| Formula | Case | Functional | Remark | Shortest bond length In-C [Å] | Longest bond length In-C [Å] | Shortest bond length In-O (to the surface) [Å] | Longest bond length In-O (to the surface) [Å] | Height above the adsorbate-free surface's top heavy atom [Å] |
|---|---|---|---|---|---|---|---|---|
| amorphous Al2O3 with a surface OH density of 7.2 nm⁻² | In atom (in C2H6In; bonded to 2 C, and to 2 O of the surface) of the adsorbed product of the step O-H* + InMe3 → O-InMe2* + CH4, coverage 0.90 × 10¹⁴ cm⁻² | r²SCAN+rVV10 | one small patch, and a learned potential made the glass; the surface is metastable, as it has a lower form; the product may have lower forms | 2.14 | 2.15 | 2.18 | 2.23 | -0.1 |